First-principles data

TiLa2TeS4 (space group Pnma, no. 62); the study of doping limits (r2SCAN+rVV10, against HSE06's band edges); p-type doping limit above the VBM 0.66 eV; n-type doping limit below the CBM 0.12 eV
Sr2CeO4 (space group Pbam); the study of doping limits (r2SCAN, against HSE06's band edges); p-type doping limit above the VBM 1.19 eV; n-type doping limit below the CBM 0.00 eV
Mg3HgTe4 (space group P-43m); the study of doping limits (r2SCAN+rVV10, against HSE06's band edges); p-type doping limit above the VBM 0.55 eV; n-type doping limit below the CBM 0.39 eV; lower of the n-type and p-type doping limits 0.39 eV